amorphous InGaZnO4 with a low mass density of 4.75 g cm⁻³, Ga atom (bonded to 5 O; 3.39 Å from the defect) at interstitial H (charge -1; as H on metal; nearest metals Ga at 1.7 Å, In at 2.0 Å, In at 2.4 Å, In at 3.2 Å and Ga at 3.4 Å) / r2SCAN meta-GGA (remark: such values missed their lab check; a learned potential made the glass; usually not the lowest form at this charge) / C_Q(⁷¹Ga): 13.2 MHz / asymmetry parameter η of the electric field gradient tensor: 0.83